Task: estimate the GGA-PBEsol result for Hg2MgZn7Se2Te8 in Cm.
Answer: energy of mixing from HgZn4SeTe4 and HgMg4SeTe4 in the R3m structure -13.29 meV/atom

Q: What does MS-B86bl give for HgMg2Zn2SeTe4 in Cm (remark: doubtful: it includes the strain energy of another functional's geometry)?
A: The energy of mixing from HgZn4SeTe4 and HgMg4SeTe4 in the R3m structure is 9.704 meV/atom.